polar Pca2₁ ZrO₂ with cation-site fractions of 12.5% La and 6.25% W, stress-free, one quasi-random Zr26La4W2O64 cell / LDA (remark: not checked against measurements) / polycrystalline bulk modulus in the Hill approximation 193 GPa / VRH shear modulus 78 GPa
NbSi₂ in P6₂22, Nb vacancy hopping, self-diffusion, rich limits set by the pure elements or spontaneous vacancies, ignoring other compounds / RPBE on r2SCAN geometries (remark: the same calculation in r2SCAN missed its lab check; an upper bound; diffusion in real samples may be far faster) / Ea for diffusion, equilibrium cv, Nb-rich 8.08 eV / Ea for diffusion, equilibrium cv, Si-rich 6.50 eV
HfZrO₄ in Pc, Ta-for-Hf substitution (TaHf), polar orthorhombic phase, Hf and Zr in alternate (001) planes, charge -1, spin 1, about C1 symmetry, nucleus: O with 2 Zr at 2.03 to 2.17 Å and 1 Hf at 2.10 Å, 3.57 Å from the atom with the most spin / r2SCAN on HSE06 geometries (remark: in a test radical the isotropic part was over 25% off the all-electron value) / ¹⁷O Fermi contact term -6.01 MHz / ¹⁷O anisotropic hfi parameter (A∥ − a)/2 -1.18 MHz
the first transition state in the aqueous cleavage of the Sn-O bond of Sn(OH)3-OZn(OH)(H2O)2 (a cluster model of an oxide of In, Ga, Zn or Sn, such as IGZO or ITO) by H3PO4, 3 further explicit waters, etchant at 1 mol/L, a path on which the metal first binds the new group; at this point: Sn-O forms / ωB97M-V/SMD//B3LYP-D4 / Wiberg bond order (WBO) of the tin–oxygen bond to the leaving group 0.53 / IAO partial charge of the central Sn 1.95 e / partial charge on the leaving oxygen from intrinsic atomic orbital analysis -0.95 e / Sn-O Wiberg bond order (forming bond) 0.07
clean amorphous Al₂O₃ surface, surface Al atom (bonded to 3 O, and to N of the adsorbate; 0.1 Å below the adsorbate-free surface's top heavy atom) beside intact adsorbed SiMe3(NMe2), coverage 0.90 per nm² / HSE06 ΔSCF on r2SCAN+rVV10 geometries (remark: its lab check passed, but had no case like this; one small patch, and a learned potential made the glass; its calibration, in a metal, may not carry over; at best metastable, as a reacted form is lower) / Al 2p3/2 core-level binding energy (CLBE, from the surface's pre-adsorption vacuum level, aligned to one measured peak) 78.98 eV
B4 ZnO, C-for-O substitution (CO), charge +4, C relaxed off the site, like an interstitial beside a vacancy / r²SCAN (remark: rough, as an atom is too loosely held to be harmonic) / longitudinal spring constant between carbon and its nearest oxygen atom among the neighbors of its relaxed and initial positions 99.8 eV/Å² / longitudinal spring constant between carbon and its nearest zinc atom among the neighbors of its relaxed and initial positions 2.3 eV/Å² / C–Zn bond-stretching force constant k (2nd–3rd closest Zn among the neighbours of C and of its original site) -0.2 eV/Å² / C–Zn bond-stretching force constant (4th closest Zn atom among the neighbours of C and of its original site) 0.1 eV/Å²
production of OAc⁻ plus Sc(OAc)₂ by dissociative attachment of a free electron to vapor-phase Sc(OAc)₃ / r2SCAN-D4//ωB97X-D3(BJ) (remark: not checked against measurements) / thermochemical threshold at 0 K 2.60 eV
TiN in Fm-3m, O adatom on the (100) surface, unreconstructed, with the step along [010], on the vicinal (501) surface with terraces 10.5 Å wide, one O per 8.4 Å of step / PBEsol (remark: the same calculation in r2SCAN+rVV10 missed its lab check) / energetic preference for the best step site over the best terrace site (positive for accumulation at steps) 1.48 eV / change in step energy per unit length on moving O from the terrace to the step -176 meV/Å / log₁₀ of the step/terrace Boltzmann population ratio per site at 25 °C (lowest-energy site of each, dilute limit) 25.1 / log₁₀ of the step/terrace Boltzmann population ratio per site at 200 °C (lowest-energy site of each, dilute limit) 15.8 / log₁₀ of the step/terrace Boltzmann population ratio per site at 400 °C (lowest-energy site of each, dilute limit) 11.1